Ni_Se in free-standing monolayer 2H-WSe2
functional: rev-vdW-DF2
remark: a lower bound, as the guest's own compounds aren't counted; not checked against measurements
neutral defect formation energy (W-rich, Ni from fcc Ni): 2.28 eV
neutral defect formation energy (Se-rich, Ni from fcc Ni): 3.02 eV

substitutional Ti on the Mo site with an adjacent H adatom in freestanding single-layer 2H-MoSe2
functional: rev-vdW-DF2
remark: the same atoms are lower as another defect; a lower bound, as the guest's own compounds aren't counted; not checked against measurements
E_f(q = 0) (Mo-rich, Ti from hcp Ti, H from H2 gas): 0.19 eV
E_f(q = 0) (Se-rich, Ti from hcp Ti, H from H2 gas): -1.65 eV

Cr interstitial within a freestanding 2H-WS2 monolayer
functional: r2SCAN+rVV10
remark: the same atoms are lower as another defect; not checked against measurements
E_f(q = 0), μ_Cr = μ(bcc Cr): 4.84 eV

Pt adsorbed on free-standing single-layer h-BN
functional: rev-vdW-DF2
remark: not checked against measurements
ΔHf(q = 0) vs fcc Pt: 4.09 eV

Si_Mo in free-standing monolayer 2H-MoTe2
functional: HSE06
remark: not checked against measurements
formation energy when neutral (from diamond-structure Si and bcc Mo): 3.09 eV

substrate-free 1L 2H-MoS2 with one Sn adatom
functional: HSE06
remark: not checked against measurements
charge-neutral formation energy, α-Sn reference: 2.39 eV